{"formula": "V4CrMn", "sg": "P4/mmm", "case": "biaxially strained by -1.2% in the (100) plane", "xc": "PBEsol+DMFT", "largest lasting moment of a d shell in the paramagnet [μB]": 0.207, "largest instantaneous moment of a d shell [μB]": 1.923, "mass enhancement of the quasiparticles": 1.247}
{"formula": "Ti6IrCo", "sg": "I4/mmm", "xc": "PBEsol+DMFT", "largest lasting moment of a d shell in the paramagnet [μB]": 0.586, "largest instantaneous moment of a d shell [μB]": 1.673, "mass enhancement of the quasiparticles": 1.424}
{"formula": "La2Ni4RhB4", "sg": "Fmmm", "xc": "PBEsol+DMFT", "largest lasting moment of a d shell in the paramagnet [μB]": 0.071, "largest instantaneous moment of a d shell [μB]": 1.253, "mass enhancement of the quasiparticles": 1.144}
{"formula": "ZrNiCuSi2", "sg": "I-4m2", "xc": "PBEsol+DMFT", "largest lasting moment of a d shell in the paramagnet [μB]": 0.029, "largest instantaneous moment of a d shell [μB]": 0.950, "mass enhancement of the quasiparticles": 1.057}
{"formula": "Mn2CoGe", "sg": "P4/mmm", "case": "biaxially strained by +3% in the (001) plane", "xc": "PBEsol+DMFT", "largest lasting moment of a d shell in the paramagnet [μB]": 2.541, "largest instantaneous moment of a d shell [μB]": 2.971}
{"formula": "YCoMn", "sg": "Pmma", "xc": "PBEsol+DMFT", "largest lasting moment of a d shell in the paramagnet [μB]": 0.573, "largest instantaneous moment of a d shell [μB]": 2.115, "mass enhancement of the quasiparticles": 1.550}
{"formula": "InRuO3", "sg": "Pnma", "xc": "PBEsol+DMFT", "largest lasting moment of a d shell in the paramagnet [μB]": 0.839, "largest instantaneous moment of a d shell [μB]": 1.382, "mass enhancement of the quasiparticles": 3.368}
{"formula": "Cs2LiRhF6", "sg": "P-3m1", "xc": "PBEsol+DMFT", "largest lasting moment of a d shell in the paramagnet [μB]": 0.000, "largest instantaneous moment of a d shell [μB]": 0.807}
{"formula": "CrNi2Al", "sg": "P4/mmm", "xc": "PBEsol+DMFT", "largest lasting moment of a d shell in the paramagnet [μB]": 3.755, "largest instantaneous moment of a d shell [μB]": 3.947}
{"formula": "RhCu3Pd2", "sg": "P4/mmm", "xc": "PBEsol+DMFT", "largest lasting moment of a d shell in the paramagnet [μB]": 0.327, "largest instantaneous moment of a d shell [μB]": 1.230, "mass enhancement of the quasiparticles": 1.241}
{"formula": "Co2FeSi", "sg": "Fm-3m", "xc": "PBEsol+DMFT", "largest lasting moment of a d shell in the paramagnet [μB]": 2.479, "largest instantaneous moment of a d shell [μB]": 2.693}
{"formula": "Na3CrH6", "sg": "C2/m", "xc": "PBEsol+DMFT", "largest lasting moment of a d shell in the paramagnet [μB]": 3.282, "largest instantaneous moment of a d shell [μB]": 3.460}
{"formula": "FePt6Ag", "sg": "P4/mmm", "xc": "PBEsol+DMFT", "largest lasting moment of a d shell in the paramagnet [μB]": 2.892, "largest instantaneous moment of a d shell [μB]": 3.040}
{"formula": "AgCuS2", "sg": "P21/c", "xc": "PBEsol+DMFT", "largest lasting moment of a d shell in the paramagnet [μB]": 0.009, "largest instantaneous moment of a d shell [μB]": 0.322, "mass enhancement of the quasiparticles": 1.001}
{"formula": "CrSI", "sg": "Pmmn", "xc": "PBEsol+DMFT", "largest lasting moment of a d shell in the paramagnet [μB]": 3.159, "largest instantaneous moment of a d shell [μB]": 3.364}
{"formula": "Fe2P2N3Br3", "sg": "P1", "xc": "PBEsol+DMFT", "largest lasting moment of a d shell in the paramagnet [μB]": 3.736, "largest instantaneous moment of a d shell [μB]": 3.781}